Simulation summary

* B2CoMn in #31, +1.6% strain along the [100] axis, no transverse cell relaxation: DFT (PBE) electronic density of states near the Fermi level (within about 0.2 eV) 0.500 states/eV per atom, spin polarisation in the vicinity of the Fermi level -48.91 %, maximum atom-resolved spin moment 1.802 μ_B, E(ε) − E(0) 2.944 meV per atom, σ_uniaxial (tensile > 0) 7.440 GPa
* Zr3Si5C8 in P3m1, +2% uniaxial strain along [0001]: DFT-LDA harmonic mean of the directional hole effective masses 0.342 m_e
* BGa5P6 in #156: PET-OMat-S (machine-learned potential) G_Hill 51.97 GPa, VRH-averaged elastic modulus E 129.0 GPa, elastic constant C11 153.5 GPa, elastic constant C12 49.38 GPa, elastic constant C13 39.30 GPa, elastic constant C33 186.6 GPa
* ordered AlAs0.5Sb0.5 in #160: WC (remark: without LO-TO splitting) highest-frequency Γ mode without LO–TO splitting 358 cm⁻¹
* Y2CH2 in #119: DFT (r2SCAN) harmonic mean of the directional hole effective masses 0.472 m_e
* Pb3Sr in #221, biaxially strained by +3% in the (111) plane, cell otherwise fixed: DFT (r2SCAN) (remark: doubtful) average Fermi velocity 5.093 10⁵ m/s
* Pt3Ta in #59, -3% (001) biaxial strain: revTPSS electronic density of states near the Fermi level (within about 0.2 eV) 0.560 states/eV per atom
* B2 RuTi in #221: DFT (PBE) electronic density of states near the Fermi level (within about 0.2 eV) 0.268 states/eV per atom, average Fermi velocity 6.557 10⁵ m/s
* delafossite CoO2Pd, +1% (0001) biaxial strain: DFT-LDA out-of-plane strain ε⊥ for the (0001) orientation -0.565 %
* Hf2IPSi2 in #99: DFT (PBE) G_Hill 44.82 GPa, VRH-averaged elastic modulus E 105.3 GPa, elastic constant C11 198.6 GPa, elastic constant C12 46.12 GPa, elastic constant C13 28.00 GPa, elastic constant C33 37.71 GPa
* CrPdSc2Si3 in #62: DFT (PBE) cell parameter a 11.24 Å, b lattice parameter 3.852 Å, c lattice constant 10.57 Å
* Cr3Si-type AsV3, biaxially strained by +1.5% in the (110) plane, cell otherwise fixed: DFT (r2SCAN) (remark: without LO-TO splitting) highest-frequency Γ mode without LO–TO splitting 304 cm⁻¹
* SeSn3Te2 in #164: DFT (PBE) cell volume per atom 31 Å3/atom
* silver(I) metaphosphate in #160: rev-vdW-DF2 formation energy per atom -1.3 eV/atom
* PtNi3Ge4 in P4/mmm, at 10 GPa: DFT (PBEsol) cell parameter a 2.897 Å, c lattice constant 12.00 Å, crystallographic density Dx 10.91 g/cm3, mean distance to the closest neighbouring atom 2.516 Å, shortest Ge–neighbor distance in the first coordination shell 2.483 Å, first-shell Ge bond distance (max.) 3.416 Å
* AlGaIn4Sb6 in #156: DFT (PBEsol) crystallographic density Dx 5.441 g/cm3, mean distance to the closest neighbouring atom 2.742 Å, cell parameter a 4.510 Å, c lattice constant 22.30 Å, average first-shell bond length around the Sb site 2.768 Å
* Ba2Sb2Zn in #72, +0.5% (001) biaxial strain: DFT (PBEsol) E(ε) − E(0) 0.412 meV per atom, mean biaxial stress (tension positive) 0.407 GPa
* BaO3Ta in #221: DFT (PBEsol) cell volume per atom 14 Å3/atom
* MoSSe in #187, under an applied pressure of 2 GPa: B3LYP calculated Eg^dir 1.819 eV
* hcp Fe in P63/mmc: SevenNet-l3i5 (machine-learned potential) G_Hill 90.07 GPa, VRH-averaged elastic modulus E 218.1 GPa, total energy with respect to the body-centered cubic phase 1.43 meV per atom; vs measured: Fe (Im-3m): Young's modulus 197 GPa (refined iron); Fe (α, Im-3m): shear modulus 81.4 GPa
* zirconium monogermanide in #63: DFT (PBE) formation energy per atom -0.8 eV/atom
* BiIMgZn in #156: DFT (PBEsol) (remark: without LO-TO splitting) highest-frequency Γ mode without LO–TO splitting 268 cm⁻¹
* As3In6P2Sb in #8: r²SCAN+D3(BJ) (remark: doubtful: it includes the strain energy of another functional's geometry) formation energy per atom -0.3 eV/atom
* orthorhombic tungsten diphosphide: DFT (PBE) formation energy per atom -0.4 eV/atom